{"formula": "amorphous SiO2 with 4.1 OH per nm²", "case": "reaction Ru(tmm)(CO)3 → Ru(tmm)(CO)2* + CO (Ru(tmm)(CO)3 = tricarbonyl(trimethylenemethane)ruthenium) at a full inhibitor layer of pivalic acid (bound by tBuCOOH + OH* → C5H9O2* + H2O; 2.8 per nm²), less one molecule per cell,, 1.45 nm² cell, gas at 10 Pa", "xc": "transition-state theory on optB88-vdW//r²SCAN+rVV10", "remark": "not checked against measurements; one patch of a glass that a learned potential made; the slab has a lower form; with estimated vibrations", "log10[k(250 °C)/s⁻¹] for the adsorbed precursor state reacting": -5.6}
{"formula": "amorphous Si3N4 with 4.3 NH2 and 4.3 NH per nm²", "case": "reaction N-H* + Ru(PhEt)(Et-chd) → N-Ru(Et-chd)(PhEt·H)* (Ru(PhEt)(Et-chd) = (1-ethyl-1,4-cyclohexadiene)(ethylbenzene)ruthenium), 1.16 nm² cell, gas at 10 Pa", "xc": "transition-state theory on optB88-vdW//r²SCAN+rVV10", "remark": "r2SCAN+rVV10 missed its lab check on sticking probabilities; a lower path may exist; crowded by its periodic images; its edge-sharing tetrahedra may be unusually reactive; one patch of a glass that a learned potential made; the adsorbed and transition states count from slightly different forms of the surface; the reference surface relaxed to a lower form; the slab has a lower form; with estimated vibrations", "log10[k(250 °C)/s⁻¹] for the adsorbed precursor state reacting": -5.4}
{"formula": "bare W(110)", "case": "reaction OctSH → C8H17S* + H* (OctSH = 1-octanethiol), 1.48 nm² cell, gas at 10 Pa", "xc": "transition-state theory on rev-vdW-DF2//r²SCAN+rVV10", "remark": "this method missed its lab check on sticking probabilities; crowded by its periodic images; with estimated vibrations", "log10[k(250 °C)/s⁻¹] for the adsorbed precursor state reacting": 9.6}
{"formula": "bare Ru(0001)", "case": "reaction Ru(tmm)(CO)3 → Ru(tmm)(CO)2* + CO* (Ru(tmm)(CO)3 = tricarbonyl(trimethylenemethane)ruthenium) at a full inhibitor layer of methanesulfonic acid (bound by MeSO3H → CH3SO3* + ½ H2; 5.7 per nm²), 1.57 nm² cell, gas at 10 Pa", "xc": "transition-state theory on rev-vdW-DF2//r²SCAN+rVV10", "remark": "not checked against measurements; a structure isn't fully relaxed; an inhibitor lifts off the surface, over an unknown barrier; from a constrained structure, not a true saddle; includes a rearrangement of the surface; the inhibitors move aside, over an unknown barrier; with estimated vibrations", "log10[k(250 °C)/s⁻¹] for the adsorbed precursor state reacting": -32.4}
{"formula": "a-HfO₂ with a surface OH coverage of 6.7 per nm²", "case": "reaction O-H* + HfCp2Me2 → O-Hf(C5H5)Me2* + CpH (HfCp2Me2 = bis(cyclopentadienyl)dimethylhafnium) at a full inhibitor layer of (dimethylamino)trimethylsilane (bound by SiMe3(NMe2) + H* → SiC3H9* + C2H7N; 2.5 per nm²), surface cell area 1.19 nm², p = 10 Pa", "xc": "transition-state theory on rev-vdW-DF2//r²SCAN+rVV10", "remark": "not checked against measurements; from a constrained structure, not a true saddle; one patch of a glass that a learned potential made; with estimated vibrations", "log10[k(250 °C)/s⁻¹] for the adsorbed precursor state reacting": -11.9}
{"formula": "a-Al₂O₃ with a surface OH coverage of 7.2 per nm²", "case": "reaction CF3COOH → O2CCF3* + H*, surface cell area 1.11 nm², p = 10 Pa", "xc": "transition-state theory on HSE06-D3(BJ)//r²SCAN+rVV10", "remark": "r2SCAN+rVV10 missed its lab check on sticking probabilities; one patch of a glass that a learned potential made; other bonds change too; the slab has a lower form; with estimated vibrations", "log10[k(250 °C)/s⁻¹] for the adsorbed precursor state reacting": 11.7}
{"formula": "Mo(110)-(2×1)-O (0.5 ML, threefold hollow sites)", "case": "reaction H2 → H* + H* (with one H going to the surface's O), surface cell area 1.12 nm², p = 10 Pa", "xc": "transition-state theory on rev-vdW-DF2//r²SCAN+rVV10", "remark": "r2SCAN+rVV10 missed its lab check on barriers; with estimated vibrations", "log10[k(250 °C)/s⁻¹] for the adsorbed precursor state reacting": 6.9}
{"formula": "pristine TiN(100)", "case": "reaction [C5H9O2]* + MoCl5 → Cl* + [C5H9O2]MoCl4* at a full inhibitor layer of pivalic acid (bound by tBuCOOH → C5H9O2* + ½ H2; 3.9 per nm²), less one molecule per cell,, surface cell area 1.78 nm², p = 10 Pa", "xc": "transition-state theory on optB88-vdW//r²SCAN+rVV10", "remark": "not checked against measurements; each molecule is taken to wait as the bound ion; from a constrained structure, not a true saddle; the adsorbed precursor is ionized, so this holds only at about one per cell; with estimated vibrations", "log10[k(400 °C)/s⁻¹] for the adsorbed precursor state reacting": -10.3}